Computed values

Hf6C in P-31m / PET-MAD-S 1.6 (machine-learned potential) / volume per atom: 20.2 A^3/atom
Sr3Ca3As4P2 in P-62m / HISS+SOC / volume per atom: 27.8 A^3/atom
BaSr2CaTe4 in P2/m / rev-vdW-DF2 / K0: 37 GPa
Ti3C2N in P-3m1 / SevenNet-l3i5 (machine-learned potential) (remark: without LO-TO splitting) / highest-frequency Γ mode without LO–TO splitting: 662 cm^-1